Calculated properties

crystal, space group, system, method, remark, result
CaIrZn3, "Cmcm, #63", -, DFT-r2SCAN, -, main component Vzz of the EFG tensor at Ir -37.0 ×10²¹ V/m²; asymmetry parameter of the electric field gradient at Ir 0.43
La3Mg3Ir2Au, "P-62m, #189", 197Au nuclear gamma resonance (NGR) spectrum, DFT-r2SCAN, -, quadrupolar splitting for Au 1.32 mm/s; main component Vzz of the EFG tensor at Au 12.4 ×10²¹ V/m²; asymmetry parameter of the electric field gradient at Au 0.00
CaYCuSeS2, "Cmcm, #63", -, HSE06 with spin–orbit coupling, -, Seebeck coefficient Sa of the undoped material at 900 K -409 μV K⁻¹; intrinsic b-axis thermopower at 900 K -918 μV K⁻¹; undoped c-axis Seebeck coefficient at 900 K 246 μV K⁻¹
RhAuBi4, P4/mmm, 197Au Mössbauer spectrum, r²SCAN+rVV10, -, quadrupolar splitting for Au -0.20 mm/s; main component Vzz of the EFG tensor at Au -1.85 ×10²¹ V/m²; asymmetry parameter of the electric field gradient at Au 0.00
SrV2O6, "C2/m, #12", "Cr replacing vanadium, at the chemical potential limit most favorable to the defect", r²SCAN with HSE06 band edges, "The perfect crystal gains by a distortion that a defect or a carrier set off in another calculation, so it is probably unstable at 0 K, and these numbers are for the undistorted form", "defect formation energy ΔHD,q (q = +1, EF = EV) -0.53 eV; defect formation energy ΔHD,q (q = 0, EF = EV) 1.50 eV; defect formation energy ΔHD,q (q = -1, EF = EV) 4.38 eV"
Ca5Ta4O15, P-3c1, holes, HSE06 with spin–orbit coupling, "The holes are so heavy that they may hop rather than move in bands, which the calculation assumes", thermopower at 300 K for a doping level of 1e+18 cm⁻³ 800 μV K⁻¹; thermopower at 300 K for a doping level of 1e+19 cm⁻³ 602 μV K⁻¹; thermopower at 300 K for a doping level of 1e+20 cm⁻³ 403 μV K⁻¹; thermopower at 300 K for a doping level of 1e+21 cm⁻³ 204 μV K⁻¹
Cr2N, "P2_1/c, #14", -, r²SCAN with spin–orbit coupling, -, orbital moment of Cr with magnetisation in the [−0.57 0 1] direction -0.012 μB; Cr orbital moment for magnetization along the b axis -0.010 μB
LaPdPt2Ga2, "Cmmm, #65", -, DFT-r2SCAN, -, main component Vzz of the EFG tensor at Pt -5.54 ×10²¹ V/m²; asymmetry parameter of the electric field gradient at Pt 0.12
LuNbO4, "C2/m, #12", temp. 600 K, DFT-r2SCAN, -, "median group speed of heat-carrying modes in the direction of poorest heat conduction 1.9 km/s; median τph (heat carriers, lowest-κ direction) 2.1 ps"
HfAuZn11, C2/m, -, DFT-r2SCAN, -, Au quadrupolar coupling constant CQ (absolute value) 105 MHz; highest Au NQR frequency 57.2 MHz
GaGeSe, "R-3m, #166", -, r²SCAN with spin–orbit coupling, "The undoped crystal's own electrons and holes change the coefficient by 10 μV/K or more up to 10¹⁸ per cm³ at 900 K, and the second set's often at heavier doping and lower temperature too. Those values hang on the gap, and on giving electrons and holes the same relaxation time. r2SCAN usually makes a gap too narrow. HSE06 gives these bands a gap of 0.98 eV", undoped Seebeck coefficient at 300 K -453 μV K⁻¹
iridarsenite (IrAs2), -, using the r²SCAN-relaxed structure, G₀W₀@r²SCAN, -, calculated minimum direct band gap 1.40 eV
La2Fe2O7, Fd-3m, -, r²SCAN+U, -, C44 33.6 GPa
LuP3O9, Cc, at 300 K, DFT-r2SCAN, -, intragrain lattice thermal conductivity along a for a grain size of 100 nm 1.1 W m-1 K-1; lattice contribution to the thermal conductivity along b within one grain of size 100 nm 0.99 W m-1 K-1; lattice thermal conductivity κL of an individual 100 nm crystallite along the c axis 1.2 W m-1 K-1
FrCr(CO3)2, "R-3, #148", -, r²SCAN with spin–orbit coupling, -, magnetocrystalline anisotropy constant -0.0040 MJ/m³; E_MCA -0.0035 meV per magnetic atom
BiInO3, Pcca, -, r²SCAN with spin–orbit coupling, -, intrinsic electrical conductivity divided by the relaxation time at 900 K 0.00022 ×10¹⁸ per Ω m s